Calculations on Sr2Zn6Sn3 (P-62m) with r²SCAN yield a Sr-site Vzz of -0.12 ×10²¹ V/m², an asymmetry parameter of the electric field gradient at Sr of 0.00, an absolute value of eQV_zz/h at the strontium nucleus of 0.865 MHz, a highest-frequency Sr NQR line of 0.144 MHz, a Sn-site Vzz of -5.36 ×10²¹ V/m² and an asymmetry parameter of the electric field gradient at Sn of 0.25.